First-principles data

Crystal	Space group	System	Method	Remark	Result
RuAl(100) slab with one Br atom substituted at the Ru site 4.3 Å below its Al-terminated surface	-	-	rev-vdW-DF2	-	Δz of Br from the topmost clean-surface atoms (positive outward) -4.48 Å; Br displacement from the ideal lattice site 0.19 Å; distance from the bromine atom to its nearest aluminum neighbor 2.67 Å; distance from the bromine atom to its nearest ruthenium neighbor 2.73 Å; partial charge on Br from Bader analysis -0.78 e; maximum displacement of the host atoms 0.21 Å
free-standing 2H-phase WS2 monolayer with one S atom replaced by CH3	-	-	DFT-HSE06	the same atoms are lower as another defect; such values missed their lab check	(+/0) donor level above the valence band 1.26 eV; donor ionization energy (+/0) 1.10 eV; charge-state transition energy E(+1/0) on the absolute vacuum scale -4.85 eV; acceptor ionization energy (0/−) 2.15 eV; (0/−) acceptor level below the conduction band 0.21 eV; charge-state transition energy E(0/-1) on the absolute vacuum scale -3.96 eV
O impurity at the bcc-Mo Σ11(113)[1-10] STGB	-	on the Mo site under the strongest compression, 1 solute/0.99 nm²	DFT-r2SCAN	this method missed its lab check; the solute relaxes over 1 Å off that site	energy of the segregated solute minus that of the solute on an interstitial site in bulk Mo -1.85 eV
O vacancy with extra NH, near the a-Al2O3/a-InGaZnO4 interface	-	within non-crystalline InGaZnO4, 0.2 Å from interface no. 1	DFT-HSE06	one site in one model; the passivant doesn't stay bonded at the defect; this method missed its lab check	14N isotropic hyperfine interaction at the main spin-bearing atom, charge state +3 34.7 MHz
the gas-phase dissociative ionization e⁻ + SiH2(OSiH3) → SiH(OSiH3)⁺ + H + 2 e⁻	-	-	B2GP-PLYP-D3(BJ)//ωB97X-D3(BJ)	not checked against measurements	minimum energy thermochemically required for the reaction at 0 K 10.67 eV
Ge dangling bond with two Ge and one Si back-bond near the SiO2/Si0.25Ge0.75(001) interface, the Si0.25Ge0.75 relaxed	-	0.5 Å into the Si0.25Ge0.75 from interface 2, total charge 0, reaction: Ge• + H2O → Ge-OH + H	r²SCAN + transition-state theory with a kT/h prefactor	one path at one site in one model; the released atom ends up bonded, not free; not checked against measurements	lg(kf/s⁻¹), ZPE-corrected, at 125 °C -2.3; lg(kf/s⁻¹), ZPE-corrected, at 400 °C 4.2; log10 kr (s⁻¹, ZPE-corrected, T = 125 °C) 3.6; log10 kr (s⁻¹, ZPE-corrected, T = 400 °C) 7.6
β-Si3N4(0001) surface with 6.0 NH2 and 6.0 NH groups per nm²	-	Hf atom (in C6H18HfN3; bonded to 3 N, and to 2 N of the surface) of the adsorbed product of the step N-H* + HfCp(NMe2)3 → N-Hf(NMe2)3* + CpH, θ = 0.67 nm⁻²	HSE06 ΔSCF on r²SCAN+rVV10 geometries	not checked against measurements; the product may have lower forms; less sure for a transition metal in a compound	shift in Hf 4f7/2 binding energy from that of Hf bound to 3 N and 5 C in tris(dimethylamido)cyclopentadienylhafnium vapour -1.23 eV
Ca-Si co-doped h-BN-like AlN (8.33% Ca, 8.33% Si of cation sites), constrained to be planar	-	on a wurtzite-phase (0001) template at -2% epitaxial strain, single quasirandom Al40Ca4Si4N48 supercell	r²SCAN+rVV10	-	mean atomic charge of Al from Bader analysis 2.52 e; mean atomic charge of Ca from Bader analysis 1.33 e; mean atomic charge of Si from Bader analysis 3.17 e; mean atomic charge of N from Bader analysis -2.47 e
reaction [Ni(NO3)(H2O)5]⁺(aq) ⇌ [Ni(NO3)(OH)(H2O)4](aq) + H⁺(aq)	-	ligand, in any protonation state: nitrate	PBE0-D3(BJ)/SMD//B3LYP-D4 with 12 explicit outer waters	the same calculation in ωB97M-V/SMD missed its lab check; the method's mean absolute error on like measurements is 2.2 log units	pK_a at 25 °C 7.5
AlMe2Cl adsorbed on amorphous SiO2 with 4.1 F per nm²	-	coverage 0.69 per nm², intact	CCSD(T)-corrected RPA+rSE//r²SCAN+rVV10	not checked against measurements; one small patch, and a learned potential made the glass; counts from the monomer, though the vapour can be largely dimers; the surface is metastable, as it has a lower form; at best metastable, as a reacted form is lower in r2SCAN+rVV10	Ead (negative values indicate attraction to the surface) -0.60 eV
orthorhombic Si2 Ti1	Fddd	ruthenium interstitial	DFT-r2SCAN	-	q_Bader(Ru) -2.10 e; local magnetic moment on Ru 0.0 Bohr magnetons; relaxation volume 25.5 Å³; shortest ruthenium-silicon distance 2.20 Å; shortest ruthenium-titanium distance 2.55 Å
InGaZnO4 (amorphous, quench rate = 3 K/ps)	-	Zn atom (with a share of the trapped electrons; neighbours O at 1.92, 2.09 and 2.11 Å; nearest metal Ga at 2.44 Å; 1.77 Å from the defect) at an O vacancy (charge 0; the missing O was bonded to 1 Ga and 2 Zn; nearest metals Ga at 1.4 Å, Zn at 1.8 Å, Zn at 1.9 Å, Ga at 2.9 Å and Ga at 3.0 Å)	DFT-r2SCAN	such values missed their lab check; a learned potential made the glass	C_Q(⁶⁷Zn) -17.4 MHz; electric-field-gradient (EFG) asymmetry η 0.28
second intermediate in the aqueous cleavage of the Si-O bond of SiF3-OSO2OH (a cluster model of SiO2 in sulfuric acid) by acid hydrolysis with H3O⁺	-	3 further explicit waters, etchant at 1 mol/L, associative path; at this point: adduct	B3LYP-D4/C-PCM	-	distance between the central Si and the leaving O 1.812 Å
a free-standing (100) film of 6 cation layers cut from brookite (Pbca) TiO2	-	indexed on a 9.2 × 5.4 × 5.1 Å cell, with 1 × (O replaced by 2 Cl) on each face per 28 Å² cell	r²SCAN+rVV10	not checked against measurements	mean interplanar spacing of cation planes 1 and 2 over both film surfaces, indexed from each surface inwards 2.333 Å; mean interplanar spacing of cation planes 2 and 3 over both film surfaces, indexed from each surface inwards 2.222 Å; mean interplanar spacing of cation planes 3 and 4 over both film surfaces, indexed from each surface inwards 2.358 Å
the reaction Ti(CH3)2Cp2(g) + 17/2 [AlH(CH3)2]2(g) → Al3Ti(s) + 2 AlCp(g) + 12 Al(CH3)3(g) + 17/2 H2(g)	-	-	r²SCAN+rVV10//rev-vdW-DF2	this method missed its lab check, putting depositions too far uphill	ΔEel for the reaction 8.69 eV; ΔrG at 200 °C, pi = 1 bar for every gas -1.10 eV; ΔrG at 300 °C, pi = 1 bar for every gas -2.96 eV; ΔrG at 400 °C, pi = 1 bar for every gas -4.82 eV
bare Ru(0001)	-	reaction Hhfac → hfac* + H* (by O-H scission; Hhfac = hexafluoroacetylacetone (enol)), 1.01 nm² cell	r²SCAN+rVV10	-	Bader net atomic charge of the reacting Ru at the saddle point 0.19 e; Bader net atomic charge of the reacting O at the saddle point -1.03 e; Bader net atomic charge of the reacting H at the saddle point 0.20 e